Task: estimate the LDA+U result for trigonal CdTiSeO6 [P312, #149] (remark: without LO-TO splitting).
Answer: ω_max(Γ) 694 1/cm

Task: estimate the HSE06 hybrid DFT result for cubic ZrAuZn2 [F-43m, #216].
Answer: density of states within about 0.2 eV of the Fermi energy 0.312 states/eV per atom and mean magnitude of the group velocity on the Fermi surface 7.362 10⁵ m/s

Task: estimate the DFT-LDA result for tetragonal AuPd2In [P4/mmm, #123].
Answer: density of states within about 0.2 eV of the Fermi energy 0.192 states/eV per atom and mean magnitude of the group velocity on the Fermi surface 6.066 10⁵ m/s

Q: What does GGA-PBEsol give for orthorhombic TiNb [Imma, #74]?
A: The density of states within about 0.2 eV of the Fermi energy is 1.579 states/eV per atom, the mean magnitude of the group velocity on the Fermi surface is 3.075 10⁵ m/s, the direction-averaged Drude plasma frequency is 5.457 eV and the direction-averaged ρλ is 6.149 10⁻¹⁶ Ω m².

Q: What does GGA-PBEsol give for TiSi2-type TiGe2 (-1% (001) biaxial strain)?
A: The density of states within about 0.2 eV of the Fermi energy is 0.364 states/eV per atom, the strain energy is 2.496 meV atom⁻¹ and the mean in-plane normal stress in the tension-positive convention is -2.602 GPa.

Task: estimate the GGA-PBEsol result for cubic Pt7Cu [Fm-3m, #225].
Answer: E_form -0.07 eV/atom

Q: What does LAK give for monoclinic Ag2Au2SnPbO4 [C2, #5] (remark: doubtful: it includes the strain energy of another functional's geometry)?
A: The E_form is -0.80 eV/atom.

Q: What does r2SCAN meta-GGA give for BaHfSb2 [C2/m]?
A: The cell volume per atom is 32.3 Å³ per atom.

Q: What does HSE06 hybrid DFT give for rhombohedral Al3B2P3As2 [R3m, #160] (remark: doubtful: it includes the strain energy of another functional's geometry)?
A: The E_form is -0.30 eV/atom.

Task: estimate the rVV10 result for trigonal TaHf2S2Se4 [P3m1, #156].
Answer: c33 46.45 GPa, c44 12.17 GPa and Hill-averaged Poisson ratio 0.236

Task: estimate the HSE06 hybrid DFT result for tetragonal Fr2NbSeBr5 [I4mm, #107].
Answer: E_form -1.45 eV/atom

Task: estimate the MACE-MPA-0 (machine-learned potential) result for monoclinic Ga5P4Sb [Cm, #8].
Answer: cell volume per atom 22.4 Å³ per atom